Computed values

We ran BEEF-vdW on PdPt₄Ni₃ in I4/mmm and found that its formation energy is -0.1 eV/atom.

We ran SOGGA on In₆AlAs₆P in R3m and found that its formation energy is -0.2 eV/atom.

We ran r2SCAN meta-GGA on Pb3Cd2Se5 in R-3m and found that its formation energy is -0.7 eV/atom.

When TaVCo₄Mo₂ in P-4m2 is calculated with DFT (PBEsol), the formation energy is 0.1 eV/atom.

We ran HSE06+D3(BJ) on Ti₂PtS₆ in P-3m1 and found that its formation energy is -1.2 eV/atom.

We ran vdW-DF3-opt2 on Zr₄WN₄ in I4/m (remark: doubtful: it includes the strain energy of another functional's geometry) and found that its formation energy is -1.6 eV/atom.

We ran LAK on tin(IV) oxide in Fd-3m and found that its formation energy is -1.7 eV/atom. In the lab, SnO2 (rutile, P42/mnm) shows a formation enthalpy of -138.8 kcal/mol.

We ran mBEEF on Co₂CuAl in P4/mmm (remark: doubtful) and found that its formation energy is -0.2 eV/atom.

When Zr₆RuTeSe in P-6 is calculated with DFT (PBEsol), the formation energy is -0.7 eV/atom.

We ran MACE-MPA-0 (machine-learned potential) on Ba₃IrO₅ in Immm and found that its formation energy is -2.1 eV/atom.

When Sr₂Ni₆Sn in C2/m is calculated with PET-OMat-S (machine-learned potential), the formation energy is 0.0 eV/atom.

We ran DFT (PBEsol) on La3ScSb5 in P63/mcm and found that its formation energy is -1.1 eV/atom.